First-principles data

Ge<sub>3</sub>TeSe<sub>2</sub> [P3m1, no. 156], Co incorporated on the Ge sublattice, Wyck. 1b, frac. coords. 1/3 2/3 0.32 / r2SCAN+rVV10 with HSE06 band edges / trap level E<sub>t</sub> − E<sub>v</sub> (0/-) 0.16 eV / trap depth E<sub>c</sub> − E<sub>t</sub> (0/-) 0.54 eV
thallium lead triiodide(010) slab [Cmcm, no. 63], outermost layer half a layer of Tl, subsurface 2 I / r2SCAN+rVV10 / mean of the two principal surface stresses (tension positive) -0.2 N/m
NiV4S8 [C2/m], (31-2) surface, ending in half a plane of S over S, S and 2 V / r2SCAN / electron work function 5.6 eV
P<sub>2</sub>S<sub>7</sub> [P2<sub>1</sub>/c, no. 14], S-site vacancy, crystallographic site 4e at (0.45, 0.1, 0.62), synthesis conditions most favoring the defect / r2SCAN+rVV10 with HSE06 band edges (remark: further charges may be stable) / E<sub>form</sub> at the VBM (q = 0) 0.60 eV
Ge4TeSe3 [Pmn21], (110) surface, ending in Se over Ge, from the bulk band edges / r2SCAN+rVV10 / EA 4.0 eV
praseodymium oxytelluride [I4/mmm, no. 139], Mg incorporated on the Pr sublattice / r2SCAN with HSE06 band edges (remark: further charges may be stable) / N<sub>unpaired</sub> (excluding 4f, q = 0) 1 / N<sub>unpaired</sub> (excluding 4f, q = -1) 0.00
BaGaF<sub>5</sub> [P2<sub>1</sub>2<sub>1</sub>2<sub>1</sub>, no. 19], Y incorporated on the Ba sublattice / r2SCAN with HSE06 band edges / trap level E<sub>t</sub> − E<sub>v</sub> (+/-) 6.96 eV / trap depth E<sub>c</sub> − E<sub>t</sub> (+/-) 1.58 eV
CoGe [Pnma], (011) surface, ending in Ge over Co, from the bulk band edges / HSE06 / IP 4.5 eV
La<sub>8</sub>Ir<sub>5</sub>Pd(101) slab [I-4, no. 82], outermost layer Ir, subsurface Pd and, on the other side, outermost layer Ir, subsurface La and 2 La / r2SCAN / mean E<sub>surf</sub> 0.96 J m-2 / mean surface stress (f<sub>xx</sub> + f<sub>yy</sub>)/2 (tension positive) 0.4 N/m
hexagonal boron nitride, N-site vacancy adjacent to Al incorporated on the B sublattice / r2SCAN / E<sub>bind</sub> ((Al<sub>B</sub>–V<sub>N</sub>)<sup>•</sup> from Al<sub>B</sub><sup>×</sup> + V<sub>N</sub><sup>•</sup>, positive = bound) 2.43 eV / E<sub>bind</sub> ((Al<sub>B</sub>–V<sub>N</sub>)<sup>×</sup> from Al<sub>B</sub><sup>×</sup> + V<sub>N</sub><sup>×</sup>, positive = bound) 2.97 eV
ordered CuIn<sub>0.5</sub>Ga<sub>0.5</sub>O<sub>2</sub> [P-3m1, no. 164], F incorporated on the O sublattice, crystallographic site 2d, x/a = 1/3, y/b = 2/3, z/c = 0.42 / HSE06 / trap level E<sub>t</sub> − E<sub>v</sub> (+/0) 1.79 eV / trap depth E<sub>c</sub> − E<sub>t</sub> (+/0) 0.07 eV
rock-salt lead monotelluride(100) slab, outermost layer PbTe, subsurface PbTe / r2SCAN+rVV10 / perpendicular relaxation of the outermost lead atoms away from the slab's central plane -0.20 Å / perpendicular relaxation of the outermost tellurium atoms away from the slab's central plane -0.01 Å